Computed values

1. OH-terminated amorphous SiO2 (4.1 OH nm⁻²), reaction O-H* + RuO4 → O-RuO3(OH)* at a full inhibitor layer of butyl(dimethylamino)dimethylsilane (bound by SiMe2(nBu)(NMe2) + H* → SiC6H15* + C2H7N; 2.1 per nm²), 1.45 nm² supercell, gas pressure 10 Pa: transition-state theory on HSE06-D3(BJ)//r²SCAN+rVV10 (remark: not checked against measurements; one patch of a glass that a learned potential made; the product can fall back, so it assumes a further step that takes 1 s; the slab has a lower form; with estimated vibrations) log10 of the net rate per site in s⁻¹ at 150 °C, for this reaction in the absence of competing ones -23.5, log10 of the net rate per site in s⁻¹ at 250 °C, for this reaction in the absence of competing ones -21.4, log10 of the net rate per site in s⁻¹ at 350 °C, for this reaction in the absence of competing ones -19.9
2. bare W(110), reaction SiH2(NEt2)2 → SiH(NEt2)2* + H* (SiH2(NEt2)2 = bis(diethylamino)silane) at a full inhibitor layer of (dimethylamino)trimethylsilane (bound by SiMe3(NMe2) → SiC5H14N* + ½ H2; 2.0 per nm²), 1.48 nm² cell, gas at 10 Pa: transition-state theory on rev-vdW-DF2//r²SCAN+rVV10 (remark: not checked against measurements; from a constrained structure, not a true saddle; the inhibitors move aside, over an unknown barrier; the top may be a constrained point on the way into the layer; with estimated vibrations) log10 of the net rate per site in s⁻¹ at 150 °C, for this reaction in the absence of competing ones -5.3, log10 of the net rate per site in s⁻¹ at 250 °C, for this reaction in the absence of competing ones -4.8, log10 of the net rate per site in s⁻¹ at 350 °C, for this reaction in the absence of competing ones -4.5
3. clean Ru(0001), reaction AlMe3 → C3H8Al* + H* (by C-H scission; AlMe3 = trimethylaluminium) at a full inhibitor layer of acetic acid (bound by AcOH → C2H3O2* + ½ H2; 7.6 per nm²), 1.57 nm² supercell, gas pressure 10 Pa: transition-state theory on r²SCAN+rVV10 (remark: not checked against measurements; from a constrained structure, not a true saddle; the final products' energy is unknown; the inhibitors move aside, over an unknown barrier; with estimated vibrations) log10 of the net rate per site in s⁻¹ at 150 °C, for this reaction in the absence of competing ones -27.4, log10 of the net rate per site in s⁻¹ at 250 °C, for this reaction in the absence of competing ones -22.5, log10 of the net rate per site in s⁻¹ at 350 °C, for this reaction in the absence of competing ones -19.0
4. β-phase Si3N4 (0001) facet with areal densities [Cl] = 6.0 nm⁻² and [NH] = 6.0 nm⁻², reaction aniline → NHPh* + H* (by N-H scission, opening one of the surface's Si-N bonds), 1.50 nm² supercell, gas pressure 10 Pa: transition-state theory on r²SCAN+rVV10 (remark: this method missed its lab check on sticking probabilities; a higher saddle may lie on the way; the product can fall back, so it assumes a further step that takes 1 s; with estimated vibrations) log10 of the net rate per site in s⁻¹ at 150 °C, for this reaction in the absence of competing ones -30.2, log10 of the net rate per site in s⁻¹ at 250 °C, for this reaction in the absence of competing ones -24.9, log10 of the net rate per site in s⁻¹ at 350 °C, for this reaction in the absence of competing ones -22.9, log10 of the net rate per site in s⁻¹ at 450 °C, for this reaction in the absence of competing ones -21.7
5. clean Mo(110), reaction [C5H14NSi]* + GaCl3 → Cl* + [C5H14NSi]GaCl2* at a full inhibitor layer of (dimethylamino)trimethylsilane (bound by SiMe3(NMe2) → SiC5H14N* + ½ H2; 2.0 per nm²), 1.54 nm² supercell, gas pressure 10 Pa: transition-state theory on rev-vdW-DF2//r²SCAN+rVV10 (remark: not checked against measurements; an upper limit; other bonds change too; with estimated vibrations) log10 of the net rate per site in s⁻¹ at 150 °C, for this reaction in the absence of competing ones 4.3, log10 of the net rate per site in s⁻¹ at 250 °C, for this reaction in the absence of competing ones 4.2, log10 of the net rate per site in s⁻¹ at 350 °C, for this reaction in the absence of competing ones 4.2
6. OH-terminated amorphous HfO2 (6.7 OH nm⁻²), reaction Ru(tmm)(CO)3 → Ru(tmm)(CO)2* + CO (Ru(tmm)(CO)3 = tricarbonyl(trimethylenemethane)ruthenium) at a full inhibitor layer of bis(dimethylamino)dimethylsilane (bound by SiMe2(NMe2)2 + H* → SiC4H12N* + C2H7N; 1.7 per nm²), less one molecule per cell,, 1.19 nm² supercell, gas pressure 10 Pa: transition-state theory on rev-vdW-DF2//r²SCAN+rVV10 (remark: not checked against measurements; a spectator ligand has slipped on or left its metal; one patch of a glass that a learned potential made; with estimated vibrations) log10 of the net rate per site in s⁻¹ at 150 °C, for this reaction in the absence of competing ones -13.3, log10 of the net rate per site in s⁻¹ at 250 °C, for this reaction in the absence of competing ones -10.8, log10 of the net rate per site in s⁻¹ at 350 °C, for this reaction in the absence of competing ones -9.1
7. a-Al2O3 (OH coverage 7.2 nm⁻²) after Ru(dmbd)(CO)3(g) → Ru(dmbd)(CO)2(ads) + CO(g), reaction Ru(dmbd)(CO)2* + H2 → Ru(dmbd)(CO)(H2)* + CO (with the co-reactant's H-H bond parted), 1.11 nm² supercell, gas pressure 10 Pa: transition-state theory on HSE06-D3(BJ)//r²SCAN+rVV10 (remark: not checked against measurements; one patch of a glass that a learned potential made; the slab has a lower form; with estimated vibrations) log10 of the net rate per site in s⁻¹ at 150 °C, for this reaction in the absence of competing ones -17.1, log10 of the net rate per site in s⁻¹ at 250 °C, for this reaction in the absence of competing ones -13.3, log10 of the net rate per site in s⁻¹ at 350 °C, for this reaction in the absence of competing ones -10.8, log10 of the net rate per site in s⁻¹ at 450 °C, for this reaction in the absence of competing ones -8.9
8. bare C54 TiSi2(001) surface, reaction HfCl4 → HfCl3* + Cl* at a full inhibitor layer of ethanol (bound by EtOH → C2H5O* + H*; 5.1 per nm²), 1.57 nm² supercell, gas pressure 10 Pa: transition-state theory on rev-vdW-DF2//r²SCAN+rVV10 (remark: not checked against measurements; from a constrained structure, not a true saddle; other bonds change too; the inhibitors move aside, over an unknown barrier; the product can fall back, so it assumes a further step that takes 1 s; the slab has a lower form; the top may be a constrained point on the way into the layer; with estimated vibrations) log10 of the net rate per site in s⁻¹ at 150 °C, for this reaction in the absence of competing ones -17.8, log10 of the net rate per site in s⁻¹ at 250 °C, for this reaction in the absence of competing ones -17.0, log10 of the net rate per site in s⁻¹ at 350 °C, for this reaction in the absence of competing ones -16.5
9. clean Cu(111), reaction Cu(hfac)2 → Cu(hfac)* + hfac* (Cu(hfac)2 = bis(hexafluoroacetylacetonato)copper), 1.48 nm² supercell, gas pressure 10 Pa: transition-state theory on rev-vdW-DF2//r²SCAN+rVV10 (remark: this method missed its lab check on sticking probabilities; a lower, reacted state exists; the adsorbed molecule has a nearly broken bond; the product can fall back, so it assumes a further step that takes 1 s) log10 of the net rate per site in s⁻¹ at 150 °C, for this reaction in the absence of competing ones 2.4, log10 of the net rate per site in s⁻¹ at 250 °C, for this reaction in the absence of competing ones 1.5, log10 of the net rate per site in s⁻¹ at 350 °C, for this reaction in the absence of competing ones -0.7, log10 of the net rate per site in s⁻¹ at 450 °C, for this reaction in the absence of competing ones -2.4
10. bare TiN(100) surface, reaction [C2H5O]* + Ru(EtCp)2 → EtCp* + [C2H5O]Ru(EtCp) (Ru(EtCp)2 = bis(ethylcyclopentadienyl)ruthenium) at a full inhibitor layer of ethanol (bound by EtOH → C2H5O* + ½ H2; 6.7 per nm²), less one molecule per cell,, 1.78 nm² supercell, gas pressure 10 Pa: transition-state theory on r²SCAN+rVV10 (remark: not checked against measurements; a lower path may exist; from a constrained structure, not a true saddle; its electronic state is in doubt; the final products' energy is unknown; with estimated vibrations) log10 of the net rate per site in s⁻¹ at 150 °C, for this reaction in the absence of competing ones -61.6, log10 of the net rate per site in s⁻¹ at 250 °C, for this reaction in the absence of competing ones -50.0, log10 of the net rate per site in s⁻¹ at 350 °C, for this reaction in the absence of competing ones -42.1